First-principles data

- Rb<sub>4</sub>FeCrO<sub>8</sub> (#8): r2SCAN, calibrated isomer shift of ⁵⁷Fe -1.01 mm/s